Computed values

Pd at the Σ3 (112)[1-10] symmetric tilt grain boundary in fcc Rh, substituting for Rh 1.4 Å from the boundary plane, one solute atom per 0.71 nm²
functional: r²SCAN
remark: this method missed its lab check
segregation energy from a substitutional site in bulk Rh (negative if bound): -0.01 eV

interfacial Ta in the Rh(111)/N-TiN(111) coincidence interface (N-terminated TiN), solute substitution for Rh at a distance of 1.0 Å from the interface plane, one solute per 1.00 nm², 16:13 surface-cell coincidence, 13.9° rotation, strain on TiN -0.4% and -0.4%
functional: r²SCAN
remark: not checked against measurements; an idealized interface, with no sites tried inside the TiN
segregation energy from a substitutional site in bulk Rh (negative if bound): -0.14 eV